{"compound": "gas-phase ion-pair formation e⁻ + GaMe2Et → GaMe2⁺ + C2H5⁻ + e⁻", "method": "PBE0-D3(BJ)//ωB97X-D3(BJ)", "remark": "not checked against measurements", "thermodynamic threshold energy at 0 K [eV]": 9.18}
{"compound": "gas-phase reaction GaCl2(O2CH) → GaCl2 + O2CH", "method": "PBE0-D3(BJ)", "Ga-O internuclear distance to the outgoing ligand in the undissociated reactant [Å]": 1.989, "total Wiberg-Mayer bond order to the leaving ligand": 0.82, "Q_Bader(L), L = leaving ligand, reactant geometry [e]": -0.64, "electronic dissociation energy with fragments kept at their geometries in the reactant [kJ/mol]": 449}